First-principles data

Formula, Symmetry, Theory, Remark, BeGeAs2–BeGeP2 mixing energy (R3m endmembers as reference) [meV atom⁻¹]
Be2Ge2As3P, Pm, optB88-vdW, doubtful: it includes the strain energy of another functional's geometry, -0.057